Calculated properties

At the DFT-HSE06 level, Hf1 O1 Sc2 in P6₃/mmc shows an electronic DOS in a window of about ±0.2 eV centered on the Fermi energy of 0.629 states/eV per atom.

According to DFT-HSE06, V2In in I4/mmm (-3% biaxial strain in the (001) plane) has an electronic DOS in a window of about ±0.2 eV centered on the Fermi energy of 0.407 states/eV per atom, a mean magnitude of the group velocity on the Fermi surface of 5.775 10⁵ m/s, a total energy per atom referenced to zero strain of 29.09 meV atom⁻¹ and a half-trace of the in-plane stress tensor (compression negative) of -10.23 GPa.

According to r2SCAN+SOC, trigonal barium disilicide (-2.4% uniaxial strain along [11-20]) has an electronic DOS in a window of about ±0.2 eV centered on the Fermi energy of 0.279 states/eV per atom, a mean magnitude of the group velocity on the Fermi surface of 5.724 10⁵ m/s, a total energy per atom referenced to zero strain of 4.572 meV atom⁻¹ and a σ (uniaxial, tension positive) of -2.456 GPa.

At the vdW-DF2 level, Cu5 Ge1 in Cmmm shows an electronic DOS in a window of about ±0.2 eV centered on the Fermi energy of 0.336 states/eV per atom.

According to DFT-r2SCAN, Al3 Cd1 Ru2 in Cmmm has an electronic DOS in a window of about ±0.2 eV centered on the Fermi energy of 0.314 states/eV per atom, an isotropically averaged Drude plasma energy of 4.448 eV and an orientationally averaged ρλ figure of merit of 15.58 10⁻¹⁶ Ω m².

According to OFR2, Ba3 Ca1 N2 O1 in P4/mmm has an electronic DOS in a window of about ±0.2 eV centered on the Fermi energy of 0.703 states/eV per atom.

According to HSEsol, InCu4Sn in F-43m has an electronic DOS in a window of about ±0.2 eV centered on the Fermi energy of 0.193 states/eV per atom.

According to DFT-r2SCAN, C1 Mg1 Zr2 in R3̄m (on the lattice of MgTi2C) has an electronic DOS in a window of about ±0.2 eV centered on the Fermi energy of 0.310 states/eV per atom, a mean magnitude of the group velocity on the Fermi surface of 4.061 10⁵ m/s, an isotropically averaged Drude plasma energy of 3.324 eV, an unscreened plasma frequency along c of 2.552 eV, an orientationally averaged ρλ figure of merit of 22.05 10⁻¹⁶ Ω m² and an in-plane ρ_0 × λ (⊥ c) of 18.93 10⁻¹⁶ Ω m².

According to DFT-PBEsol, hcp cadmium in P6₃/mmc (-2.25% uniaxial strain along [11-20]) has an electronic DOS in a window of about ±0.2 eV centered on the Fermi energy of 0.271 states/eV per atom, an isotropically averaged Drude plasma energy of 8.034 eV, an orientationally averaged ρλ figure of merit of 11.52 10⁻¹⁶ Ω m² and a σ (uniaxial, tension positive) of -1.094 GPa.

At the DFT-HSE06 level, Ba3 In1 O1 in Pm3̄m shows an electronic DOS in a window of about ±0.2 eV centered on the Fermi energy of 0.809 states/eV per atom.

At the DFT-r2SCAN level, Ti6BAs2 in P-62m (on the lattice of Ti6BP2) shows an electronic DOS in a window of about ±0.2 eV centered on the Fermi energy of 0.348 states/eV per atom.

At the DFT-HSE06 level, Ag2 Ga2 La1 Sr1 in P3̄m1 (+1.2% uniaxial strain along [11-20]) shows an electronic DOS in a window of about ±0.2 eV centered on the Fermi energy of 0.663 states/eV per atom, a total energy per atom referenced to zero strain of 0.687 meV atom⁻¹ and a σ (uniaxial, tension positive) of 0.835 GPa.